Calculated properties

α-quartz SiO2 (P3221), Ge on Si's site next to a vacancy of O, charge -1, spin 1/2, about C1 symmetry, nucleus: O with 2 Si at 1.60 to 1.64 Å, 3.71 Å from the atom with the most spin
functional: PBEsol on HSE06 geometries
remark: a lower, rearranged state exists
isotropic ¹⁷O hyperfine coupling a: -64.9 MHz
axial ¹⁷O hyperfine coupling b (A∥ = a + 2b): -9.28 MHz
quadrupole coupling eQVzz/h of ¹⁷O: -4.44 MHz
net spin on the atom (in its Voronoi cell): 0.064 electrons

monoclinic HfO2 (P21/c), interstitial Mo, charge +2, spin 1, about Ci symmetry, nucleus: O with 1 Mo at 2.05 Å and 3 Hf at 2.16 to 2.20 Å, 2.05 Å from the atom with the most spin, mean of 2 alike
functional: r²SCAN on HSE06 geometries
remark: the ground state is unsure; in a test radical the isotropic part was over 25% off the all-electron value
isotropic ¹⁷O hyperfine coupling a: -5.54 MHz
axial ¹⁷O hyperfine coupling b (A∥ = a + 2b): 3.29 MHz